First-principles data

r2SCAN+rVV10 run on α-cristobalite SiO2(101) with 4.9 single silanols per nm², band of the antisymmetric Si-O stretch of O bonded to two Si (one mode per cell) at the reacting site before the step O-SiMe3* + SiH2Cl2 → O-SiH2Cl* + SiMe3Cl (earlier: SiMe3(NMe2) binds at O-H and loses NMe2 as HNMe2), 1.6 nm² cell (remark: not checked against measurements) finished: out-of-plane IR intensity per cell = 310 km/mol
r2SCAN+rVV10 run on ZrO2(001) (monoclinic, hydroxylated, 7.5 bridging OH/nm²), band of the bend of OH bonded to two Zr (the 3rd highest in wavenumber of 4 such; 3 modes per cell) at the reacting site after the step O-H* + MoO2Cl2 → O-MoO2Cl* + HCl, lateral cell size 1.1 nm² (remark: not checked against measurements; the product may have lower forms) finished: out-of-plane IR intensity per cell = 27 km/mol